the reaction MoO2(acac)2* → MoO(acac)2* + O* on Mo(110) precovered with 4.6 H per nm², 1.75 nm² cell, acac: acetylacetonate / rev-vdW-DF2 (remark: this method missed its lab check on clean surfaces' barriers) / transition-state energy referenced to the vapour-phase reactant: -5.71 eV
the reaction (CH3)3CNH2* → CH3C(CH2)(CH3)NH2* + H* on Rh(111) precovered with 7.9 CO per nm², 1.01 nm² cell / optB88-vdW//rev-vdW-DF2 (remark: the same calculation in rev-vdW-DF2 missed its lab check on clean surfaces' barriers; any barrier to entering the layer is left out) / transition-state energy referenced to the vapour-phase reactant: -1.06 eV
H elimination from adsorbed Ru(C6H6)(chd), giving Ru(cyclo[CCHCHCHCHCH])(chd)* and H*, on Ru(10-15) at a CO precoverage of 5.9 nm⁻², 1.69 nm² cell, chd: 1,3-cyclohexadiene / r2SCAN+rVV10//rev-vdW-DF2 (remark: the same calculation in rev-vdW-DF2 missed its lab check on clean surfaces' barriers; any barrier to entering the layer is left out) / transition-state energy referenced to the vapour-phase reactant: -3.93 eV